Computed values

1. P in −4% strained Si(001) in the presence of Te (Δμ = −0.35 eV): r2SCAN E_surf 0.614 J/m2, averaged surface stress -2.27 N/m, distance in chemical potential to a phase boundary 0.72 eV, segregation energy ΔE_seg -0.736 eV
2. Ge in Si(001) at −3% strain under Br at Δμ = −0.6 eV: VASP (PBE) E_surf 0.978 J/m2, clearing chemical potential -0.872 eV, averaged surface stress -0.171 N/m, distance in chemical potential to a phase boundary 0.21 eV, segregation energy ΔE_seg -0.0456 eV